First-principles data

| Compound | System | Functional | Remark | Transition-state energy relative to the isolated neutral dangling bond, gas-phase H2 and a hole at the Si valence-band maximum [eV] |
|---|---|---|---|---|
| Si3≡Si• dangling bond near the HfO2/Si(001) interface | 0.6 Å into the Si from interface 1, the upper (001) face of Si against HfO2, total charge +1, reaction: among the atoms of Si-H + H on an anion, a step that breaks Si-H and O-H and forms Si-H and O-H | HSE06 | one path at one site in one model; a more direct path may be much lower; this method missed its lab check | 0.05 |
| trivalent Si center back-bonded to two Si atoms and one O atom near the Si(001)/Al2O3 interface | 0.6 Å into the Si from interface 1, the upper (001) face of Si against Al2O3, total charge +1, reaction: Si-H + H in a bond of the channel → bare Si + H2 | HSE06 | one path at one site in one model; an end point may not be fully relaxed; more than one step, with one saddle converged; this method missed its lab check | 0.32 |
| silicon dangling bond with two N neighbors and one O neighbor, near the interface between Si(001) and Si2N2O | 3.5 Å into the amorphous Si2N2O from interface 1, total charge +1, reaction: among the atoms of Si-H + H on an anion, a step that breaks O-H and forms H-H | r2SCAN | one path at one site in one model; a more direct path may be much lower; the H2 is bound to the site; a doubtful saddle; no saddle lies above both ends; not checked against measurements | 0.38 |